Relaxed structures from a DFT study of Al(hfac)I2 adsorbed on Al/Cu-terminated η2-CuAl(001) (axes b < c < a)

They can include metastable forms and reference structures, such as a clean host or a free molecule. Learned potentials proposed many of the starting structures, and made any amorphous part.

A slab (Al73C5Cu66F6HI2O2), relaxed in rev-vdW-DF2 with the first 96 atoms held:
155
Lattice="12.7364 0 0 -3.9308 11.6078 0 0 0 30" pbc="T T F"
Al 2.988 1.012 6
Al 9.356 1.012 6
Cu 0.957 2.48 6.026
Cu 7.325 2.48 6.026
Al 1.677 4.881 6
Al 8.045 4.881 6
Cu -0.354 6.35 6.026
Cu 6.015 6.35 6.026
Al 0.367 8.75 6
Al 6.735 8.75 6
Cu -1.664 10.219 6.026
Cu 4.704 10.219 6.026
Al 0.236 0.08 6.053
Al 6.604 0.08 6.053
Al -1.074 3.949 6.053
Al 5.294 3.949 6.053
Al -2.385 7.819 6.053
Al 3.984 7.819 6.053
Cu 3.058 3.192 7.314
Cu 9.426 3.192 7.314
Cu 1.748 7.061 7.314
Cu 8.116 7.061 7.314
Cu 0.438 10.931 7.314
Cu 6.806 10.931 7.314
Cu 5.284 1.789 7.399
Cu 11.652 1.789 7.399
Cu 3.973 5.659 7.399
Cu 10.341 5.659 7.399
Cu 2.663 9.528 7.399
Cu 9.031 9.528 7.399
Al 0.909 2.464 8.638
Al 7.277 2.464 8.638
Al -0.401 6.334 8.638
Al 5.967 6.334 8.638
Al -1.711 10.203 8.638
Al 4.657 10.203 8.638
Al 3.487 1.181 8.86
Al 9.855 1.181 8.86
Al 2.177 5.05 8.86
Al 8.545 5.05 8.86
Al 0.866 8.919 8.86
Al 7.235 8.919 8.86
Al 4.754 3.767 9.083
Al 11.123 3.767 9.083
Al 3.444 7.636 9.083
Al 9.812 7.636 9.083
Al 2.134 11.505 9.083
Al 8.502 11.505 9.083
Cu 1.69 0.572 10.321
Cu 8.059 0.572 10.321
Cu 0.38 4.442 10.321
Cu 6.748 4.442 10.321
Cu -0.93 8.311 10.321
Cu 5.438 8.311 10.321
Cu 2.605 3.039 10.406
Cu 8.974 3.039 10.406
Cu 1.295 6.908 10.406
Cu 7.663 6.908 10.406
Cu -0.015 10.777 10.406
Cu 6.353 10.777 10.406
Al 3.986 1.35 11.72
Al 10.354 1.35 11.72
Al 0.37 2.282 11.668
Al 6.738 2.282 11.668
Cu 4.707 3.75 11.694
Cu 11.075 3.75 11.694
Al 2.676 5.219 11.72
Al 9.044 5.219 11.72
Al -0.941 6.151 11.668
Al 5.427 6.151 11.668
Cu 3.397 7.62 11.694
Cu 9.765 7.62 11.694
Al 1.366 9.088 11.72
Al 7.734 9.088 11.72
Al -2.251 10.02 11.668
Al 4.117 10.02 11.668
Cu 2.086 11.489 11.694
Cu 8.455 11.489 11.694
Cu 1.75 0.593 12.982
Cu 8.119 0.593 12.982
Cu 0.44 4.462 12.982
Cu 6.808 4.462 12.982
Cu -0.87 8.331 12.982
Cu 5.498 8.331 12.982
Cu 2.666 3.059 13.067
Cu 9.034 3.059 13.067
Cu 1.355 6.928 13.067
Cu 7.723 6.928 13.067
Cu 0.045 10.798 13.067
Cu 6.413 10.798 13.067
Al 4.659 3.734 14.305
Al 11.028 3.734 14.305
Al 3.349 7.604 14.305
Al 9.717 7.604 14.305
Al 2.039 11.473 14.305
Al 8.407 11.473 14.305
Al 5.908 6.312 14.546
Al -1.777 10.181 14.548
Al 4.592 10.186 14.537
Al 0.859 2.43 14.554
Al 7.232 2.441 14.554
Al -0.444 6.328 14.562
Al 3.445 1.143 14.741
Al 8.487 5.03 14.742
Al 9.819 1.164 14.763
Al 2.135 5.038 14.774
Al 0.798 8.923 14.77
Al 7.175 8.899 14.764
Cu 10.49 5.674 16.034
Cu 5.448 1.821 16.069
Cu 11.816 1.893 16.126
Cu -0.019 4.286 16.079
Cu 4.136 5.711 16.081
Cu 2.813 9.574 16.07
Cu 9.173 9.606 16.086
Cu 1.211 0.427 16.169
Cu 7.604 0.425 16.174
Cu 6.278 4.273 16.171
Cu -1.41 8.132 16.162
Cu 4.97 8.163 16.164
Al 3.968 3.474 17.106
Al 2.626 7.353 17.115
Al 9.048 7.375 17.113
Al 1.363 11.21 17.147
Cu 3.334 1.094 17.227
Cu 8.407 4.987 17.234
Cu 9.723 1.221 17.264
Al 7.755 2.638 17.311
Cu 2.033 4.984 17.328
Al 6.4 6.48 17.309
Cu 0.675 8.797 17.287
Cu 7.082 8.883 17.274
Al -1.306 10.327 17.318
Al 5.143 10.397 17.266
Al 7.805 11.304 17.312
Al 1.322 2.576 17.441
Al 10.573 3.646 17.502
Al -0.162 6.364 17.458
O 1.105 2.963 19.337
O -1.363 4.06 19.253
C -0.703 5.364 19.404
C 1.606 4.313 19.486
F 3.911 3.594 19.676
F 9.948 6.523 19.663
C 0.676 5.305 19.826
I 11.894 0.228 20.104
C -1.566 6.303 20.235
Al -0.459 2.796 20.268
C 2.91 4.338 20.266
H 1.074 6.213 20.284
F 3.378 5.6 20.386
F -0.957 7.512 20.357
F 2.784 3.824 21.509
F -1.833 5.861 21.484
I -0.459 3.139 22.735

A slab (Al73C5Cu66F6HI2O2), relaxed in rev-vdW-DF2 with the first 96 atoms held:
155
Lattice="12.7364 0 0 -3.9308 11.6078 0 0 0 30" pbc="T T F"
Al 2.988 1.012 6
Al 9.356 1.012 6
Cu 0.957 2.48 6.026
Cu 7.325 2.48 6.026
Al 1.677 4.881 6
Al 8.045 4.881 6
Cu -0.354 6.35 6.026
Cu 6.015 6.35 6.026
Al 0.367 8.75 6
Al 6.735 8.75 6
Cu -1.664 10.219 6.026
Cu 4.704 10.219 6.026
Al 0.236 0.08 6.053
Al 6.604 0.08 6.053
Al -1.074 3.949 6.053
Al 5.294 3.949 6.053
Al -2.385 7.819 6.053
Al 3.984 7.819 6.053
Cu 3.058 3.192 7.314
Cu 9.426 3.192 7.314
Cu 1.748 7.061 7.314
Cu 8.116 7.061 7.314
Cu 0.438 10.931 7.314
Cu 6.806 10.931 7.314
Cu 5.284 1.789 7.399
Cu 11.652 1.789 7.399
Cu 3.973 5.659 7.399
Cu 10.341 5.659 7.399
Cu 2.663 9.528 7.399
Cu 9.031 9.528 7.399
Al 0.909 2.464 8.638
Al 7.277 2.464 8.638
Al -0.401 6.334 8.638
Al 5.967 6.334 8.638
Al -1.711 10.203 8.638
Al 4.657 10.203 8.638
Al 3.487 1.181 8.86
Al 9.855 1.181 8.86
Al 2.177 5.05 8.86
Al 8.545 5.05 8.86
Al 0.866 8.919 8.86
Al 7.235 8.919 8.86
Al 4.754 3.767 9.083
Al 11.123 3.767 9.083
Al 3.444 7.636 9.083
Al 9.812 7.636 9.083
Al 2.134 11.505 9.083
Al 8.502 11.505 9.083
Cu 1.69 0.572 10.321
Cu 8.059 0.572 10.321
Cu 0.38 4.442 10.321
Cu 6.748 4.442 10.321
Cu -0.93 8.311 10.321
Cu 5.438 8.311 10.321
Cu 2.605 3.039 10.406
Cu 8.974 3.039 10.406
Cu 1.295 6.908 10.406
Cu 7.663 6.908 10.406
Cu -0.015 10.777 10.406
Cu 6.353 10.777 10.406
Al 3.986 1.35 11.72
Al 10.354 1.35 11.72
Al 0.37 2.282 11.668
Al 6.738 2.282 11.668
Cu 4.707 3.75 11.694
Cu 11.075 3.75 11.694
Al 2.676 5.219 11.72
Al 9.044 5.219 11.72
Al -0.941 6.151 11.668
Al 5.427 6.151 11.668
Cu 3.397 7.62 11.694
Cu 9.765 7.62 11.694
Al 1.366 9.088 11.72
Al 7.734 9.088 11.72
Al -2.251 10.02 11.668
Al 4.117 10.02 11.668
Cu 2.086 11.489 11.694
Cu 8.455 11.489 11.694
Cu 1.75 0.593 12.982
Cu 8.119 0.593 12.982
Cu 0.44 4.462 12.982
Cu 6.808 4.462 12.982
Cu -0.87 8.331 12.982
Cu 5.498 8.331 12.982
Cu 2.666 3.059 13.067
Cu 9.034 3.059 13.067
Cu 1.355 6.928 13.067
Cu 7.723 6.928 13.067
Cu 0.045 10.798 13.067
Cu 6.413 10.798 13.067
Al 4.659 3.734 14.305
Al 11.028 3.734 14.305
Al 3.349 7.604 14.305
Al 9.717 7.604 14.305
Al 2.039 11.473 14.305
Al 8.407 11.473 14.305
Al 7.21 2.449 14.536
Al 4.602 10.183 14.543
Al 0.845 2.443 14.554
Al -0.442 6.302 14.574
Al 5.92 6.309 14.556
Al -1.738 10.2 14.585
Al 0.845 8.909 14.706
Al 7.179 8.898 14.739
Al 3.418 1.187 14.775
Al 9.798 1.162 14.76
Al 2.127 5.012 14.756
Al 8.508 5.034 14.766
Cu 9.179 9.543 16.035
Cu 5.431 1.835 16.077
Cu 11.795 1.868 16.086
Cu 4.128 5.697 16.074
Cu 10.501 5.758 16.136
Cu -1.35 8.145 16.083
Cu 2.829 9.589 16.066
Cu 1.213 0.38 16.183
Cu 7.586 0.426 16.159
Cu -0.106 4.311 16.195
Cu 6.286 4.296 16.176
Cu 4.961 8.143 16.169
Al 3.974 3.474 17.147
Al 2.634 7.356 17.103
Al 1.318 11.224 17.135
Al 7.737 11.244 17.113
Cu 0.709 8.875 17.178
Cu 7.086 8.859 17.228
Cu 3.293 1.054 17.296
Cu 9.698 1.139 17.264
Al 1.31 2.588 17.322
Al 7.758 2.658 17.262
Al 10.415 3.556 17.305
Cu 2.011 4.974 17.253
Cu 8.405 5.091 17.27
Al 6.436 6.509 17.313
Al 5.083 10.35 17.306
Al -0.007 6.481 17.505
Al 9.242 7.514 17.497
Al -1.477 10.198 17.513
O 10.005 7.927 19.253
C -2.049 9.229 19.423
O -0.309 6.779 19.462
F 8.589 10.368 19.672
F 2.449 7.374 19.895
C 0.143 8.054 19.869
C -0.699 9.114 19.975
I 10.542 3.994 20.093
C -2.923 10.166 20.246
Al -1.951 6.582 20.265
F -2.32 11.382 20.347
H -0.295 10.017 20.436
C 1.469 8.036 20.589
F 1.919 9.289 20.819
F -3.181 9.749 21.506
F 1.38 7.399 21.78
I -2.14 6.873 22.731

A slab (Al73C5Cu66F6HI2O2), relaxed in rev-vdW-DF2 with the first 96 atoms held:
155
Lattice="12.7364 0 0 -3.9308 11.6078 0 0 0 30" pbc="T T F"
Al 2.988 1.012 6
Al 9.356 1.012 6
Cu 0.957 2.48 6.026
Cu 7.325 2.48 6.026
Al 1.677 4.881 6
Al 8.045 4.881 6
Cu -0.354 6.35 6.026
Cu 6.015 6.35 6.026
Al 0.367 8.75 6
Al 6.735 8.75 6
Cu -1.664 10.219 6.026
Cu 4.704 10.219 6.026
Al 0.236 0.08 6.053
Al 6.604 0.08 6.053
Al -1.074 3.949 6.053
Al 5.294 3.949 6.053
Al -2.385 7.819 6.053
Al 3.984 7.819 6.053
Cu 3.058 3.192 7.314
Cu 9.426 3.192 7.314
Cu 1.748 7.061 7.314
Cu 8.116 7.061 7.314
Cu 0.438 10.931 7.314
Cu 6.806 10.931 7.314
Cu 5.284 1.789 7.399
Cu 11.652 1.789 7.399
Cu 3.973 5.659 7.399
Cu 10.341 5.659 7.399
Cu 2.663 9.528 7.399
Cu 9.031 9.528 7.399
Al 0.909 2.464 8.638
Al 7.277 2.464 8.638
Al -0.401 6.334 8.638
Al 5.967 6.334 8.638
Al -1.711 10.203 8.638
Al 4.657 10.203 8.638
Al 3.487 1.181 8.86
Al 9.855 1.181 8.86
Al 2.177 5.05 8.86
Al 8.545 5.05 8.86
Al 0.866 8.919 8.86
Al 7.235 8.919 8.86
Al 4.754 3.767 9.083
Al 11.123 3.767 9.083
Al 3.444 7.636 9.083
Al 9.812 7.636 9.083
Al 2.134 11.505 9.083
Al 8.502 11.505 9.083
Cu 1.69 0.572 10.321
Cu 8.059 0.572 10.321
Cu 0.38 4.442 10.321
Cu 6.748 4.442 10.321
Cu -0.93 8.311 10.321
Cu 5.438 8.311 10.321
Cu 2.605 3.039 10.406
Cu 8.974 3.039 10.406
Cu 1.295 6.908 10.406
Cu 7.663 6.908 10.406
Cu -0.015 10.777 10.406
Cu 6.353 10.777 10.406
Al 3.986 1.35 11.72
Al 10.354 1.35 11.72
Al 0.37 2.282 11.668
Al 6.738 2.282 11.668
Cu 4.707 3.75 11.694
Cu 11.075 3.75 11.694
Al 2.676 5.219 11.72
Al 9.044 5.219 11.72
Al -0.941 6.151 11.668
Al 5.427 6.151 11.668
Cu 3.397 7.62 11.694
Cu 9.765 7.62 11.694
Al 1.366 9.088 11.72
Al 7.734 9.088 11.72
Al -2.251 10.02 11.668
Al 4.117 10.02 11.668
Cu 2.086 11.489 11.694
Cu 8.455 11.489 11.694
Cu 1.75 0.593 12.982
Cu 8.119 0.593 12.982
Cu 0.44 4.462 12.982
Cu 6.808 4.462 12.982
Cu -0.87 8.331 12.982
Cu 5.498 8.331 12.982
Cu 2.666 3.059 13.067
Cu 9.034 3.059 13.067
Cu 1.355 6.928 13.067
Cu 7.723 6.928 13.067
Cu 0.045 10.798 13.067
Cu 6.413 10.798 13.067
Al 4.659 3.734 14.305
Al 11.028 3.734 14.305
Al 3.349 7.604 14.305
Al 9.717 7.604 14.305
Al 2.039 11.473 14.305
Al 8.407 11.473 14.305
Al 7.226 2.445 14.542
Al 0.839 2.451 14.522
Al 5.882 6.301 14.502
Al 4.584 10.18 14.528
Al -0.46 6.328 14.562
Al -1.741 10.169 14.584
Al 3.445 1.183 14.741
Al 8.499 5.039 14.747
Al 0.824 8.904 14.743
Al 9.803 1.157 14.776
Al 2.134 5.016 14.759
Al 7.157 8.902 14.789
Cu 9.161 9.549 16.032
Cu 1.279 0.415 16.083
Cu 5.449 1.835 16.07
Cu 11.833 1.814 16.066
Cu 4.134 5.721 16.08
Cu 10.498 5.739 16.099
Cu 2.808 9.599 16.071
Cu 7.619 0.418 16.162
Cu -0.084 4.303 16.166
Cu 6.292 4.266 16.16
Cu -1.425 8.169 16.209
Cu 4.968 8.159 16.177
Al 10.404 3.503 17.149
Al 2.642 7.395 17.143
Al 4.002 3.513 17.155
Cu 8.416 4.975 17.238
Al 6.477 6.487 17.189
Cu 0.661 8.918 17.242
Al 5.168 10.375 17.244
Al 1.341 11.251 17.172
Cu 3.33 1.128 17.251
Cu 9.79 1.094 17.303
Al 1.344 2.611 17.271
Al 7.757 2.592 17.304
Cu 2.019 5.01 17.266
Cu 7.104 8.87 17.337
Al -0.011 6.491 17.404
Al 9.129 7.387 17.412
Al 8.029 11.284 17.421
Al -1.442 10.351 17.515
O -2.355 10.144 19.195
O 9.083 7.809 19.342
C -3.64 10.825 19.389
C 7.893 8.593 19.534
F 0.014 1.621 19.615
F 6.487 6.64 19.794
C 8.024 9.955 19.8
I -0.522 6.69 20.185
Al -2.271 8.614 20.229
C 0.467 0.48 20.254
C 6.855 7.844 20.349
H 7.164 10.444 20.261
F 5.727 8.573 20.497
F 1.757 0.706 20.554
F 12.498 0.443 21.411
F 7.31 7.53 21.586
I -2.432 9.18 22.649

A slab (Al73C5Cu66F6HI2O2), relaxed in rev-vdW-DF2 with the first 96 atoms held:
155
Lattice="12.7364 0 0 -3.9308 11.6078 0 0 0 30" pbc="T T F"
Al 2.988 1.012 6
Al 9.356 1.012 6
Cu 0.957 2.48 6.026
Cu 7.325 2.48 6.026
Al 1.677 4.881 6
Al 8.045 4.881 6
Cu -0.354 6.35 6.026
Cu 6.015 6.35 6.026
Al 0.367 8.75 6
Al 6.735 8.75 6
Cu -1.664 10.219 6.026
Cu 4.704 10.219 6.026
Al 0.236 0.08 6.053
Al 6.604 0.08 6.053
Al -1.074 3.949 6.053
Al 5.294 3.949 6.053
Al -2.385 7.819 6.053
Al 3.984 7.819 6.053
Cu 3.058 3.192 7.314
Cu 9.426 3.192 7.314
Cu 1.748 7.061 7.314
Cu 8.116 7.061 7.314
Cu 0.438 10.931 7.314
Cu 6.806 10.931 7.314
Cu 5.284 1.789 7.399
Cu 11.652 1.789 7.399
Cu 3.973 5.659 7.399
Cu 10.341 5.659 7.399
Cu 2.663 9.528 7.399
Cu 9.031 9.528 7.399
Al 0.909 2.464 8.638
Al 7.277 2.464 8.638
Al -0.401 6.334 8.638
Al 5.967 6.334 8.638
Al -1.711 10.203 8.638
Al 4.657 10.203 8.638
Al 3.487 1.181 8.86
Al 9.855 1.181 8.86
Al 2.177 5.05 8.86
Al 8.545 5.05 8.86
Al 0.866 8.919 8.86
Al 7.235 8.919 8.86
Al 4.754 3.767 9.083
Al 11.123 3.767 9.083
Al 3.444 7.636 9.083
Al 9.812 7.636 9.083
Al 2.134 11.505 9.083
Al 8.502 11.505 9.083
Cu 1.69 0.572 10.321
Cu 8.059 0.572 10.321
Cu 0.38 4.442 10.321
Cu 6.748 4.442 10.321
Cu -0.93 8.311 10.321
Cu 5.438 8.311 10.321
Cu 2.605 3.039 10.406
Cu 8.974 3.039 10.406
Cu 1.295 6.908 10.406
Cu 7.663 6.908 10.406
Cu -0.015 10.777 10.406
Cu 6.353 10.777 10.406
Al 3.986 1.35 11.72
Al 10.354 1.35 11.72
Al 0.37 2.282 11.668
Al 6.738 2.282 11.668
Cu 4.707 3.75 11.694
Cu 11.075 3.75 11.694
Al 2.676 5.219 11.72
Al 9.044 5.219 11.72
Al -0.941 6.151 11.668
Al 5.427 6.151 11.668
Cu 3.397 7.62 11.694
Cu 9.765 7.62 11.694
Al 1.366 9.088 11.72
Al 7.734 9.088 11.72
Al -2.251 10.02 11.668
Al 4.117 10.02 11.668
Cu 2.086 11.489 11.694
Cu 8.455 11.489 11.694
Cu 1.75 0.593 12.982
Cu 8.119 0.593 12.982
Cu 0.44 4.462 12.982
Cu 6.808 4.462 12.982
Cu -0.87 8.331 12.982
Cu 5.498 8.331 12.982
Cu 2.666 3.059 13.067
Cu 9.034 3.059 13.067
Cu 1.355 6.928 13.067
Cu 7.723 6.928 13.067
Cu 0.045 10.798 13.067
Cu 6.413 10.798 13.067
Al 4.659 3.734 14.305
Al 11.028 3.734 14.305
Al 3.349 7.604 14.305
Al 9.717 7.604 14.305
Al 2.039 11.473 14.305
Al 8.407 11.473 14.305
Al 7.21 2.449 14.537
Al 4.602 10.183 14.543
Al 0.845 2.442 14.554
Al -0.442 6.302 14.573
Al 5.919 6.309 14.555
Al -1.738 10.2 14.585
Al 0.845 8.908 14.706
Al 7.179 8.898 14.739
Al 3.418 1.187 14.775
Al 9.798 1.162 14.76
Al 2.127 5.012 14.756
Al 8.508 5.034 14.766
Cu 9.179 9.543 16.035
Cu 5.431 1.835 16.077
Cu 11.795 1.868 16.087
Cu 4.128 5.697 16.075
Cu 10.501 5.756 16.135
Cu -1.35 8.144 16.082
Cu 2.829 9.589 16.067
Cu 1.213 0.379 16.183
Cu 7.586 0.426 16.16
Cu -0.106 4.31 16.194
Cu 6.286 4.296 16.177
Cu 4.961 8.142 16.169
Al 3.974 3.474 17.148
Al 2.635 7.355 17.103
Al 1.317 11.223 17.134
Al 7.737 11.244 17.113
Cu 0.709 8.874 17.178
Cu 7.087 8.859 17.228
Cu 3.292 1.054 17.296
Cu 9.698 1.139 17.264
Al 1.31 2.587 17.322
Al 7.758 2.658 17.262
Al 10.416 3.557 17.307
Cu 2.011 4.973 17.253
Cu 8.405 5.09 17.27
Al 6.437 6.509 17.313
Al 5.084 10.35 17.306
Al -0.006 6.479 17.503
Al 9.242 7.513 17.495
Al -1.478 10.198 17.514
O 10.007 7.923 19.252
C -2.049 9.225 19.422
O -0.307 6.776 19.458
F 8.588 10.361 19.676
F 2.451 7.371 19.891
C 0.146 8.052 19.862
C -0.698 9.112 19.97
I 10.538 3.992 20.093
C -2.923 10.16 20.248
Al -1.947 6.579 20.264
F -2.322 11.377 20.349
H -0.295 10.016 20.43
C 1.471 8.035 20.583
F 1.922 9.289 20.811
F -3.179 9.741 21.508
F 1.381 7.401 21.776
I -2.122 6.875 22.731
